At the r2SCAN+rVV10 level, C22H24O8 [No. 2] shows an effective mass of electrons of 5.60 m₀.